Task: estimate the HSE06 on r²SCAN+rVV10 geometries result for a free-standing Hf0.5Zr0.5O2 slab (parent phase: non-polar orthorhombic Pbcn, orientation: (101), cation layers: 8) (indexed on a 4.9 × 5.7 × 5.2 Å cell, Hf and Zr in alternate planes, bare) (remark: not checked against measurements; it may have no barrier to the lower form; only metastable).
Answer: magnitude of the difference between its faces' vacuum levels 0.06 eV